First-principles data

Crystal & Symmetry & Case & Method & Remark & Surface energy [J/m2] & experiment \\
\hline
Hf3SiO8 & I-42m & (103) surface & r2SCAN & - & 1.63 & - \\
CuMg2InSe4(001) surface & Cm & - & r2SCAN & - & 0.43 & - \\
CaGeN(13-1) surface & C2/m & - & r2SCAN & - & 0.51 & - \\
ZrO2 & P42/nmc & (101) surface & r2SCAN+rVV10 & - & 1.45 & ZrO2 (tetragonal, P42/nmc): mean surface energy = 0.9 J/m² (powder, nanostructure, surface enthalpy, nanocrystalline, area from XRD crystallite size, oxide melt solution calorimetry) \\
Fe2Zn & I4/mmm & (105) surface & r2SCAN+rVV10 & - & 2.28 & - \\
half-Heusler ScNiBi(111) surface & - & NSP calculation & r2SCAN+rVV10 & may be polar & 1.73 & - \\
olivine magnesium orthogermanate(100) surface & - & - & r2SCAN+rVV10 & - & 1.31 & - \\
LaMg3Ga2(11-20) surface & P6/mmm & - & r2SCAN & - & 0.91 & - \\
Lu5SbTe5 & C2/m & (010) surface & r2SCAN & - & 0.40 & - \\
CaY2Ge4O12 & P4/nbm & (110) surface & r2SCAN+rVV10 & may be polar & 1.71 & - \\
Ag4Mn3O8 & R32 & (02-21) surface & r2SCAN+U & may be polar & 1.30 & - \\
SrCaPb(112) surface & Pnma & - & r2SCAN & - & 0.69 & - \\
Ho5CuS4(110) surface & I4/m & - & r2SCAN & - & 1.01 & - \\
GeMoO4 & I41md & (100) surface & r2SCAN & - & 1.07 & - \\
kesterite silver zinc tin sulfide(123) surface & - & - & r2SCAN & may be polar & 0.54 & - \\
ScTiGe4(111) surface & Amm2 & - & r2SCAN & - & 1.19 & - \\
ScCoSn & Pnma & (101) surface & r2SCAN & - & 1.16 & - \\
InGa2N3 & Cmc21 & (310) surface & r2SCAN & - & 1.69 & - \\
CrZn5(130) surface & Cmmm & - & r2SCAN & - & 1.13 & - \\
Th5Cu6(010) surface & Cmmm & - & r2SCAN & - & 1.11 & - \\
W3NiB3 & Cmcm & (131) surface, no spin & r2SCAN & - & 3.28 & - \\
Er6BeS5(010) surface & C2/m & - & r2SCAN & - & 1.11 & - \\
In3SnO6(21-34) surface & R-3 & - & r2SCAN & - & 0.64 & - \\
monoclinic UFeGe(10-1) surface & - & - & r2SCAN & - & 1.51 & - \\